DFT results

## Ga₃PSe₃ in C222₁
r2SCAN+rVV10 results
crystal density: 4.89 g/cm³
signed distance to the hull of all other phases (positive above): 3 meV atom⁻¹
atomization energy per atom: 3.60 eV atom⁻¹

## perovskite PrCrO₃
r2SCAN+U results
formation energy of a surface O vacancy: 5.08 eV